Simulation summary

AlTa5 (space group Cmmm) was studied in r2SCAN, where its (ρλ)_max (worst transport axis) equals 17.3 ×10⁻¹⁶ Ω m². Mg3Al5 (space group P63/mmc) was studied in r2SCAN, where its (ρλ)_max (worst transport axis) equals 15.8 ×10⁻¹⁶ Ω m².